{"compound": "Sm₂MgPdO₆", "space_group": "#14", "system": "Ag_Mg center", "method": "the study of a defect (r²SCAN, against HSE06's band edges)", "defect's formation energy in mid-gap, under the growth that favours it [eV]": 1.92}
{"compound": "CsTaWO₆", "space_group": "#46", "method": "HSE06", "computed least direct gap [eV]": 4.80}
{"compound": "Ca₇Ni₁₂MnO₃₂", "space_group": "#8", "method": "HSE06", "density [g/cm³]": 4.58, "energy above competing phases [meV/atom]": 149}
{"compound": "Ca₆SnO₈ (111)", "space_group": "#225", "method": "r2SCAN", "surface energy [J/m2]": 1.64}
{"compound": "Zr₅As₂Te₄", "space_group": "#166", "method": "r²SCAN+D4", "volume [Å³/atom]": 24.6}
{"compound": "UFeRh₂", "space_group": "#225", "method": "r2SCAN", "largest atomic moment [μB]": 3.29, "magnetisation [T]": 0.26, "size of the spin polarisation at Fermi level [%]": 69, "lead of parallel spins over the best other order [meV per magnetic atom]": -219}
{"compound": "Bi2Zr4O11", "space_group": "C2/c", "method": "r²SCAN, without spin-orbit coupling, at 300 K", "density-of-states mass of the electrons [mₑ]": 0.83, "density-of-states mass of the holes [mₑ]": 6.00}
{"compound": "AgCd2GaTe4", "space_group": "I-4", "system": "neutral Cd vacancy", "method": "r²SCAN+rVV10", "change of the net moment by a vacancy [μB]": 0.00}
{"compound": "dinickel nitride", "space_group": "#123", "system": "Siᵢ center", "method": "r2SCAN", "binding energy of one added Si atom [eV]": -1.42, "volume that one added Si atom takes up [Å³]": 10.2, "change of the cell's net moment with one Si atom added [μB]": 0.00}
{"compound": "Sc₄ZnS₂", "space_group": "#63", "method": "r2SCAN", "bulk modulus [GPa]": 88}
{"compound": "GaGeSe", "space_group": "#166", "method": "HSE06", "computed least direct gap [eV]": 1.02}
{"compound": "Hf2ZnB2", "space_group": "Cmmm", "method": "r2SCAN", "formation energy [eV/atom]": -0.75}